Computed values

When rock salt TiN in Fm-3m is calculated with r2SCAN with HSE06's edges, the Schottky barrier for electrons against GaN(10−10) by r2SCAN with HSE06's edges is 1.09 eV and the Schottky barrier for holes against GaN(10−10) by r2SCAN with HSE06's edges is 2.11 eV.

We ran r2SCAN with HSE06's edges on Zr2Si in I4/mcm and found that its Schottky barrier for electrons against GaN(10−10) by r2SCAN with HSE06's edges is 0.96 eV and its Schottky barrier for holes against GaN(10−10) by r2SCAN with HSE06's edges is 2.24 eV.

When Ti2C in Pnma is calculated with r2SCAN with HSE06's edges, the Schottky barrier for electrons against GaN(10−10) by r2SCAN with HSE06's edges is 0.82 eV and the Schottky barrier for holes against GaN(10−10) by r2SCAN with HSE06's edges is 2.38 eV.